Calculated properties

Task: estimate the ωB97M-V/C-PCM//B3LYP-D4 with no outer waters result for the binding of Cl⁻ to [AuCl(H₂O)] in water to give [AuCl₂]⁻ and H₂O (remark: the same calculation in ωB97M-V/SMD missed its lab check).
Answer: lg K for complex formation at 25 °C 12.4

Task: estimate the DD-RSH-CAM result for substitutional Ge on the Se site in 2H-WSe₂ [P6₃/mmc].
Answer: (0/-) defect level above the top of the valence band 0.50 eV, (0/-) defect level below the bottom of the conduction band 1.01 eV, (-/2-) defect level above the top of the valence band 1.11 eV and (-/2-) defect level below the bottom of the conduction band 0.40 eV